Calculated properties

According to r2SCAN+rVV10, a freestanding (111)-oriented HfO$_2$ thin film 3 cation layers thick, cut from the ferroelectric orthorhombic Pca2_1 phase (polarization along c, 1 OH⁻ adsorbed on the positive surface and 1 H⁺ on the negative surface per 45 Å² cell) (remark: not checked against measurements) has a surface energy (mean of both faces, relative to the crystal and free H2O at 0 K) of 1.3 J/m2, an energy relative to the bulk monoclinic (P21/c) phase and free H2O at 0 K of 644.8 meV per cation, an energy of the crystal that it was cut from relative to the bulk monoclinic (P21/c) phase of 44.8 meV per cation and an energy change from the bare film (per pair of charges put on the faces, taking up H2O, negative if favorable) of -2.215 eV. At the r2SCAN on r2SCAN+rVV10 geometries level, a freestanding (001)-oriented ZrO$_2$ thin film 6 cation layers thick, cut from the ferroelectric orthorhombic Pca2_1 phase (polarization along c, 1 NH$_2$⁻ adsorbed on the positive surface and 1 H⁺ on the negative surface per 27 Å² cell) (remark: not checked against measurements) shows a surface energy (mean of both faces, relative to the crystal and free NH3 at 0 K) of 1.4 J/m2, an energy relative to the bulk monoclinic (P21/c) phase and free NH3 at 0 K of 440.5 meV per cation and an energy of the crystal that it was cut from relative to the bulk monoclinic (P21/c) phase of 50.0 meV per cation.